First-principles data

With r2SCAN+rVV10, we obtain for the ligand transfer F* + CH3OH → OCH3* + HF, which hands OCH3 to a top Ga atom (originally bonded to 3 F and 2 O) on fluorinated β-Ga₂O₃ (010) surface with an F coverage of 11.6 nm⁻² (1.37 nm² cell) (remark: not checked against measurements; the surface is metastable, as it has a lower form) an adsorption energy before reaction (negative if bound) of -1.84 eV, a ΔE_rxn (separated reactants → separated products) of -0.18 eV, a final-state energy before desorption, relative to the separated reactants of -1.46 eV and a desorption energy of the gaseous reaction product of 1.28 eV.
With ωB97M-V//r2SCAN+rVV10, we obtain for the reaction Al(CH3)3(g) + NH2* → NH(Al(CH3)2)* + CH4(g) (exchange with a surface group; the two bonds swap partners) at a surface Al atom on (0001) surface of AlN, hydrogen-terminated away from the reaction site (H on three top atoms in four, a neighbouring Al bears H, 1.00 nm² cell) (remark: not checked against measurements; the surface rearranged as it relaxed) an adsorption energy before reaction (negative if bound) of -1.80 eV.
With RPBE//r2SCAN+rVV10, we obtain for the etch step (*Ge)(*GeH)GeF2 + HF(g) → (*GeH)GeF3 + *GeH (HF breaking the Ge-Ge back bond; once the site has reacted with 1 HF) on (110)-oriented germanium in which every top surface atom carries one H atom (1.36 nm² cell) (remark: not checked against measurements) a reactant adsorption energy (negative if bound) of -0.18 eV and a ΔE (separated reactants → product) of -0.59 eV.
With RPBE//r2SCAN+rVV10, we obtain for the reaction AsH2C(CH3)3(g) → AsHC(CH3)3* + H* (dissociative adsorption) at the two atoms of one dimer (bare As and bare As) on clean β2(2×4)-reconstructed InAs(001) (the dimer is a top one, 2.96 nm² cell) (remark: not checked against measurements; the adsorbed state is at another site) an adsorption energy before reaction (negative if bound) of -0.02 eV.
Calculations on the reaction OH* + phenol → OPh* + H2O (surface group's replacement) on OH-covered bixbyite In₂O₃(111), bridging OH site density 3.4 per nm² (1.78 nm² cell) with ωB97M-V//r2SCAN+rVV10 (remark: not checked against measurements) yield an adsorption energy before reaction (negative if bound) of -1.56 eV and an energy of the separated products relative to the separated reactants, at the best site found of -0.80 eV.
With RPBE//r2SCAN+rVV10, we obtain for the reaction O-AlCl(OH)* + H2O → O-Al(OH)2* + HCl (co-reactant's ligand exchange; following O-H* + AlCl3 → O-AlCl2* + HCl and then O-AlCl2* + H2O → O-AlCl(OH)* + HCl; the grafted Al is bonded to one O and one OH of the surface) on α-cristobalite SiO₂(101) at a hydroxyl coverage of 4.9 nm⁻² (one OH per silanol Si) (1.63 nm² cell) (remark: not checked against measurements) a reactant adsorption energy (negative if bound) of -0.49 eV, a ΔE_rxn (separated reactants → separated products) of 0.36 eV, a reaction energy ΔE from non-interacting reactants to adsorbed products, desorption not included of 0.09 eV and a ΔE for desorption of the volatile product of 0.27 eV.
With r2SCAN+rVV10, we obtain for the etch step Cl(g) → Cl (on the site's own Ge), with none of the surface's bonds parted, though Ge-Ge is stretched to 3.0 Å (the first reaction of Cl• near the Ge-Si dimer bond of (*Ge)2(*SiCl)GeCl) on Si₀.₅Ge₀.₅(100)-(2×1) with one Cl per dimer atom (at a site where one Ge atom starts bonded to Cl at 2.16, Ge at 2.44, Ge at 2.45, Si at 2.47 Å, 1.22 nm² cell) (remark: not checked against measurements; one random arrangement of the alloy; without the halogen atom's spin-orbit coupling) an adsorption energy before reaction (negative if bound) of -0.26 eV.
With r2SCAN+rVV10, we obtain for the ligand transfer F* + TiCl4 → Cl* + TiFCl3, which hands Cl to a top Zr atom (originally bonded to 5 F and 3 O; already with 2 Cl in place of as many F) on fluorinated monoclinic ZrO2(-111), with 18.0 F per nm² (1.33 nm² cell) (remark: not checked against measurements; other bonds change too; the starting surface has a lower form; the surface is metastable, as it has a lower form) an adsorption energy before reaction (negative if bound) of -1.13 eV.
With HSE06-D3(BJ)//r2SCAN+rVV10, we obtain for the etch step (*C)3Si• + SF4(g) → (*C)3SiF + SF3(g) (the dangling bond taking F from SF4) on 4H-SiC(0001) surface with each topmost Si atom terminated by one H atom (0.98 nm² cell) (remark: not checked against measurements; on the hexagonally stacked one of this polytype's two terraces) a reactant adsorption energy (negative if bound) of -0.35 eV and an adsorbed product complex energy with respect to the isolated reactants of -2.77 eV.
With r2SCAN+rVV10, we obtain for the reaction Si-H* + Ti(NMe2)4 → Si-Ti(NMe2)3* + HNMe2 (ligand exchange on a hydrogen-ended surface) on (111)-oriented silicon with H termination (1 H per surface Si) (1.15 nm² cell) (remark: not checked against measurements) a reactant adsorption energy (negative if bound) of -0.57 eV and a ΔE_rxn (separated reactants → separated products) of 0.03 eV.
With RPBE//r2SCAN+rVV10, we obtain for the reaction CoCp(CO)2 → Co(C5H5)(CO)* + CO* (dissociative adsorption) on unpassivated Au(111) surface (1.16 nm² cell) (remark: not checked against measurements) an adsorption energy before reaction (negative if bound) of 0.83 eV and a reaction energy ΔE, separated reactants → product of 1.39 eV.
With RPBE//r2SCAN+rVV10, we obtain for the ligand transfer F* + SnCl4 → Cl* + SnFCl3, which hands Cl to a top Li atom (originally bonded to 5 F) on LiF(100) surface (1.18 nm² cell) (remark: not checked against measurements) an adsorption energy before reaction (negative if bound) of 0.41 eV and a ΔE_rxn (separated reactants → separated products) of 0.75 eV.
Calculations on the etch step *Al + *OH + HF(g) → *Al-F + H2O(g) (HF turning OH into H2O; once the site has reacted with 1 HF) on bare α-Al₂O₃(11̄02) slab (1.22 nm² cell) with r2SCAN+rVV10 (remark: not checked against measurements) yield a reactant adsorption energy (negative if bound) of -1.55 eV, a ΔE (separated reactants → separated products) of 1.88 eV and an adsorbed product complex energy with respect to the isolated reactants of -0.68 eV.
Calculations on the reaction H2O(g) + CH3* → OH* + CH4(g) (exchange with a surface group; the molecule's H atom bonds to the surface group's C atom, and the rest of the molecule stays on the surface) at a surface In atom on otherwise clean InN(112̄0) surface (a neighbouring N bears H, 1.40 nm² cell) with HSE06-D3(BJ)//r2SCAN+rVV10 (remark: not checked against measurements) yield an adsorption energy before reaction (negative if bound) of -1.33 eV and a ΔE_rxn from the separated reactants to the separated products of -0.03 eV.
Calculations on the reaction SiMe3(NMe2) → SiMe3* + NMe2* (dissociative adsorption) on unpassivated Co(0001) surface (0.84 nm² cell) with r2SCAN+rVV10 (remark: not checked against measurements) yield an adsorption energy before reaction (negative if bound) of -1.08 eV and a reaction energy ΔE, separated reactants → product of -1.18 eV.
With ωB97M-V//r2SCAN+rVV10, we obtain for the etch step COF2(g) → COF (on 1 P) + F (on 1 In) (COF2 breaking its C-F bond) on clean InP(110) surface (1.47 nm² cell) (remark: not checked against measurements; the adsorbed state is a chemically bound adduct; the path starts from an adduct) an adsorption energy before reaction (negative if bound) of -0.56 eV.
Calculations on the etch step CF4(g) → CF3 (on 2 Ti) + F (on 1 Ti) (CF4 breaking its C-F bond) on clean TiN(100) surface (1.16 nm² cell) with RPBE//r2SCAN+rVV10 (remark: not checked against measurements) yield an adsorption energy before reaction (negative if bound) of 0.22 eV and a ΔE_rxn (separated reactants → product) of -1.62 eV.
With HSE06-D3(BJ)//r2SCAN+rVV10, we obtain for the etch step SF6(g) → F and SF5, at the surface (SF6 breaking its S-F bond) on clean zincblende ZnS(110) (1.22 nm² cell) (remark: not checked against measurements) an adsorption energy before reaction (negative if bound) of -0.29 eV and a minimum ΔE_rxn over the sites sampled (separated reactants → product) of 0.94 eV.
Calculations on the reaction O-AlEt2* + H2O → O-AlEt(OH)* + C2H6 (co-reactant's ligand exchange; following O-H* + AlEt3 → O-AlEt2* + C2H6; the grafted Al is bonded to one O and one OH of the surface) on hydroxylated hexagonal La₂O₃(0001) surface with 10.0 OH/nm² (1.20 nm² cell) with RPBE//r2SCAN+rVV10 (remark: not checked against measurements) yield an adsorption energy before reaction (negative if bound) of -0.22 eV, a ΔE_rxn from the separated reactants to the separated products of -1.50 eV, an energy of the separated products relative to the separated reactants, at the best site found of -2.11 eV, a product-complex energy relative to the separated reactants (products adsorbed, not yet desorbed) of -1.23 eV and an energy cost of desorbing the gaseous product from the surface of -0.26 eV.
With r2SCAN+rVV10, we obtain for the etch step *HfF + HF(g) → *HfF-F + H (on 1 O), where F is shared with Hf (HF splitting its H-F bond; once the site has reacted with 1 HF) on bare monoclinic HfO2(-111) (1.31 nm² cell) (remark: not checked against measurements) an adsorption energy before reaction (negative if bound) of -1.29 eV and a ΔE_rxn (separated reactants → product) of -1.54 eV.
Calculations on the reaction NH3(g) → NH2* + H* (dissociative adsorption) at the two atoms of one dimer (bare As and bare As) on bare GaAs (001) slab with a c(4×4)β surface reconstruction (the dimer is the middle one of its block, 1.28 nm² cell) with HSE06-D3(BJ)//r2SCAN+rVV10 (remark: not checked against measurements) yield an adsorption energy before reaction (negative if bound) of -0.30 eV.
With r2SCAN+rVV10, we obtain for the ligand transfer Cl* + HCOOH → HCOO* + HCl, which hands HCOO to a top Ga atom (originally bonded to 3 N and 2 Cl) on GaN(0001) with Cl:Ga(top) = 3:4 (1.05 nm² cell) (remark: not checked against measurements; the polar slab has an unscreened field) an adsorption energy before reaction (negative if bound) of -0.80 eV and an E_rxn for the most stable form of the surface found, isolated reactants to isolated products of -0.67 eV.
Calculations on the reaction SiCl4 → SiCl3* + Cl* (dissociative adsorption) on bare Ta(110) (1.23 nm² cell) with rev-vdW-DF2//r2SCAN+rVV10 (remark: not checked against measurements) yield an adsorption energy before reaction (negative if bound) of -0.35 eV.
With RPBE//r2SCAN+rVV10, we obtain for the reaction N-Ta(NtBu)(NEt2)2* + NH2 → N-Ta(NtBu)(NEt2)(NEtCHMe)* + NH3 (hydrogen abstraction by a radical; following N-H* + Ta(NtBu)(NEt2)3 → N-Ta(NtBu)(NEt2)2* + HNEt2; the grafted Ta is bonded to one N of the surface) on θ-TaN(0001), with a full layer of NH in the places of the next N (0.89 nm² cell) (remark: not checked against measurements; a structure isn't fully relaxed; its electronic state is in doubt) an adsorption energy before reaction (negative if bound) of -0.18 eV, a ΔE_rxn from the separated reactants to the separated products of -1.20 eV, an energy of the separated products relative to the separated reactants, at the best site found of -1.99 eV and a product-complex energy relative to the separated reactants (products adsorbed, not yet desorbed) of -1.14 eV.